First-principles data

low-density a-InGaZnO4 (ρ = 4.75 g/cm³), In atom (bonded to 5 O at 2.09 to 2.21 Å), defect-free, melt-quenched sample 3 | r2SCAN with semicore states (remark: such values missed their lab check, which had only other elements; a learned potential made the glass) | quadrupole coupling C_Q of ¹¹⁵In: 198 MHz